Formula & Symmetry & Functional & Magnetic moment [μB per atom] \\
\hline
Ga$_{4}$CuMnSc$_{2}$ & Amm2 & r2SCAN meta-GGA & 0.36 \\